Simulation summary

Sr2CuO2Cl (R-3m) by hybrid DFT (HSE06) => calculated smallest direct band-gap energy Eg,dir 4.28 eV, calculated Eg (with SOC) 4.14 eV
Os3Si4P3 (Im-3m) by DFT (r2SCAN) => B0 214 GPa